Computed values

Calculations on the etch step (*O)3GeF + H2O(g) → (*O)2GeF(OH) + *OH (H2O breaking the Ge-O back bond; Ge in place of the reacting Si atom) on α-cristobalite SiO2(101) at a single-silanol coverage of 4.9 groups/nm² (periodic slab with a lateral area of 1.63 nm²) with RPBE//r²SCAN+rVV10 (remark: r2SCAN+rVV10 missed its lab check on barriers; a higher saddle may lie on the way) yield an intrinsic activation barrier (referenced to the adsorbed reactants) of 1.48 eV, a TS energy relative to isolated reactants of 1.13 eV and an Ea (reverse) of 0.81 eV.
With HSE06-D3(BJ)//r²SCAN+rVV10, we obtain for the reaction SiH3CH3(g) → SiH2CH3* + H* (dissociative adsorption) at two neighbouring rebonded atoms at a step's foot (bare Si and bare Si) on Si(001)-(2×1):H surface with SB steps of the rebonded type, bare only at the reaction site (4.73 nm² slab cell) (remark: r2SCAN+rVV10 missed its lab check on barriers; the saddle may be that of another motion) a transition-state energy relative to the adsorbed state of 0.12 eV, an ETS relative to separated reactants of -0.34 eV, an energy barrier of the reverse step of 2.35 eV and an overall activation energy, largest rise from any state to a later one of 0.12 eV.